tetragonal Sn$_{2}$Ge$_{2}$SeTe$_{3}$ (No. 139)
functional: hybrid DFT (HSE06)
theoretical VBM–CBM gap: 0.00 eV

tetragonal Nb$_{7}$Pb (No. 139)
functional: DFT (PBEsol)
theoretical VBM–CBM gap: 0.00 eV